First-principles data

formula & symmetry & method & result \\
\hline
Rb3Y2US6 & C2/m, monoclinic & r²SCAN+rVV10 shifted to the HSE06 gap & n_b(589 nm) 1.96; a-axis refractive index at 589 nm 1.97; RI (λ = 589 nm, ⊥ ab plane) 2.09 \\
Y2Cu3GaAl4 & P-4m2, tetragonal & r2SCAN & E_form -0.49 eV per atom \\